chalcopyrite copper indium telluride / r²SCAN+rVV10 / G-modulus 22 GPa / Young's modulus E 57 GPa; vs experiment: Young's modulus = 64 GPa (chalcopyrite, ultrasound)
CoNbB (No. 62), spin-unpolarized / DFT (r2SCAN) / G-modulus 163 GPa / Young's modulus E 409 GPa